LDA on r2SCAN+rVV10 geometries predicts that a t-Hf0.5Zr0.5O2 (001) slab in vacuum (P42/nmc, 6 cation layers) (indexed on a 3.6 × 3.6 × 5.2 Å cell, Hf and Zr in alternate planes, at +1.5% biaxial strain, bare) (remark: not checked against measurements; it may have no barrier to the lower form; only metastable) has a surface energy (mean of both faces, relative to the equally strained crystal) of 1.61 J m-2, a relative energy (unstrained monoclinic P21/c bulk taken as zero) of 585.1 meV per cation and an absolute vacuum-level difference between the two surfaces of 0.00 eV.

HSE06 on r2SCAN+rVV10 geometries predicts that a free-standing (100) slab of nonpolar orthorhombic (Pbcn) ZrO2 with 6 cation layers (indexed on a 5.0 × 5.6 × 5.2 Å cell, with 1 × (O replaced by 2 F) on each face per 29 Å² cell) (remark: not checked against measurements; the Pbcn crystal isn't quite a minimum) has a surface energy (mean of both faces, relative to the crystal and free HF and H2O at 0 K) of 0.42 J m-2, an energy with respect to the bulk monoclinic (P21/c) phase and isolated HF and H2O molecules at 0 K of 238.5 meV per cation and an absolute vacuum-level difference between the two surfaces of 0.02 eV.